DFT results

orthorhombic Ga6PSb5 (Pmm2), point defect P_i⁰, vs. pure elements, 24 atoms/cell; mBEEF (remark: doubtful: it includes the strain energy of another functional's geometry); E_f: 1.98 eV
tetragonal SrMg6Ga2 (P4/mmm), point defect V_Mg⁰ (site 3 of 3), vs. pure elements, 36 atoms/cell; BEEF-vdW (remark: doubtful: it includes the strain energy of another functional's geometry); E_f: 1.11 eV